Compound  Symmetry  Case  Functional  Result
ordered Ga<sub>0.5</sub>Al<sub>0.5</sub>As  P3m1, trigonal  +3.6% biaxial strain in the (0001) plane  CHGNet 0.3.0 (machine-learned potential)  energy relative to the unstrained cell 10.70 meV/atom; mean in-plane stress, positive in tension 1.854 GPa
Y3In2Al2GaN8  Cm  +1.2% uniaxial strain along [100]  PET-OMAD-S (machine-learned potential)  energy relative to the unstrained cell 1.456 meV/atom; uniaxial stress, positive in tension 3.199 GPa
Hf3ZrO8  Pmm2  +1% uniaxial strain along [001]  PET-MAD-S 1.6 (machine-learned potential)  energy relative to the unstrained cell 1.068 meV/atom; uniaxial stress, positive in tension 2.966 GPa
InSc<sub>2</sub>N<sub>3</sub>  P-3m1, trigonal  -0.8% biaxial strain in the (0001) plane  SevenNet-0 (machine-learned potential)  energy relative to the unstrained cell 1.694 meV/atom; mean in-plane stress, positive in tension -2.873 GPa